InGaAl4P2As4 in Cm, biaxial ε∥ = +2%, (100) plane / GFN1-xTB (tight binding) / volume 23 Å³ per atom
Cu2HgSnSe2Te2 in Fmm2, uniaxially strained by +0.5% along [010] / DFT (r2SCAN) / volume 27 Å³ per atom